Q: What does DFT-r2SCAN give for Cs2GeS3 in C2/m?
A: The low-frequency dielectric constant is 7.4.